Simulation summary

With r2SCAN, we obtain for (111) cleavage through a layer of interstitial H in Si in Fd3̄m (1.95 H atoms/nm² (1 per 4 primitive surface cells), charge-neutral supercell, cleaved between atomic layers 2.36 Å apart) (remark: may be of another magnetic state; on a k-mesh that may miss the band edges) a calculated Eg with the two halves rigidly pulled apart by 2.2 Å of 0.31 eV.